DFT results

GeBi2Te4 (space group #160) by rVV10 -> lowest zone-center optical phonon frequency (negative if imaginary) 32.87 1/cm
LiYHfZr intermetallic (space group #156), neutral missing lithium atom (v_Li), 36-atom cell, from the pure elements by MACE-MPA-0 (machine-learned potential) -> energy of formation 1.0 eV
GeSi2O6 (space group #5) by r2SCAN -> calculated bandgap 5.4 eV
CoNi2Cu3 intermetallic (space group #156) by PBEsol -> cell parameter a 2.475 Å, c lattice constant 12.23 Å
Li2NbBiO6 (lithium niobium bismuth oxide) (space group #146), neutral bismuth self-interstitial (Bi_i), 40-atom cell by PBE -> calculated largest energy gap near the Fermi level 1.644 eV, calculated highest occupied to lowest unoccupied eigenvalue gap 0.137 eV
MgIn2S4 (magnesium indium sulfide) (space group #227) by RPBE -> calculated bandgap 1.7 eV
Sn2SiGeSe6S2, sheet by MACE-MPA-0 (machine-learned potential) -> mixing energy relative to isostructural Sn2SiGeSe8 and Sn2SiGeS8 sheets -5.959 meV/atom
hcp Ru (space group #194), neutral boron interstitial (B_i), 36-atom cell by PBE -> density of states within about 0.4 eV of the Fermi energy 0.812 states/eV per atom
Rh3Te4 (space group C2/m) by PBEsol -> atomic volume 21 Å³/atom
MoPtNi intermetallic (space group #44), (100)-oriented surface, 4.0 Å film by LDA -> work function φ 4.9 eV
berndtite (SnS2) (space group #164), antimony on the tin site (Sb_Sn), under -1.2% of biaxial strain in the (0001) plane, 1 in 9 by r2SCAN+D3(BJ) -> calculated largest energy gap near the Fermi level 0.602 eV, calculated highest occupied to lowest unoccupied eigenvalue gap 0.000 eV [measured: undoped SnS2 (CdI2 type, P-3m1): band gap = 2.22 eV (single crystal, 300 K, indirect, allowed transitions, optical absorption)]
beta-Ge3N4 (space group #176), neutral missing nitrogen atom (v_N) (site 1 of 2), 28-atom cell, N-rich by MACE-MPA-0 (machine-learned potential) -> energy of formation 1.9 eV
CoP2 (space group P21/c), (100) surface, 10.1 Å film by PBE -> ionization potential (IP) 5.2 eV
GaAlP2 (gallium aluminum phosphide) (space group #156), (11-20)-oriented surface, 3.8 Å film by PBEsol -> ionization potential (IP) 5.9 eV
Fe2Ni3 (space group Immm) by PBE -> magnetization M 1.4 Bohr magnetons per atom [measured: Fe0.4Ni0.6 (alloy, Fm-3m): saturation moment per atom = 1.45 μB]
SnGe2Si3C6 (space group #189) by r2SCAN+rVV10 -> calculated bandgap 1.4 eV
Ge4Te3Se, atomically thin sheet by PET-OMAD-S (machine-learned potential) -> mixing energy relative to isostructural GeSe and GeTe sheets 5.027 meV/atom
SnSi7C8 (space group Cm) by PET-OMAD-S (machine-learned potential) -> G_VRH 152.5 GPa, E_VRH 365.0 GPa, Poisson's ratio νH in the Hill approximation 0.197, theoretical Vickers hardness (Hv, empirical model) 23.02 GPa
Ta2WSi6 (tantalum tungsten silicide), thin film exposing the (001) face, about 13 Å thick ({0001} on the underlying hexagonal axes) by revPBE -> density of states within about 0.2 eV of the Fermi energy 0.571 states/eV per atom
TaNbC (tantalum niobium carbide) (space group #156), (11-20)-oriented surface, 4.7 Å film by PBE -> work function φ 3.5 eV
chalcopyrite AgGaS2 (space group I-42d), (110) surface, 5.9 Å film by PET-OMAD-S (machine-learned potential) -> surface energy 0.4 J m-2
Bi2Sb2Se3Te3 (space group #8), atomically thin sheet, 3 layers by HSE06@PBE -> calculated bandgap 0.6 eV
LaPt3Ga2 intermetallic (space group #191), aluminum on the gallium site (Al_Ga), 25% Al by MS2 (remark: doubtful) -> density of states within about 0.4 eV of the Fermi energy 0.455 states/eV per atom
CoCuAl (space group F-43m) by PBEsol -> E_f 0.2 eV atom⁻¹